Simulation summary

At the HISS level, Ag₂Au₄In in Cm shows an electronic density of states near the Fermi level (within about 0.4 eV) of 0.228 states/eV per atom and a formation energy referenced to the C2/m phases of Ag₆In and Au₆In of -44.97 meV per atom.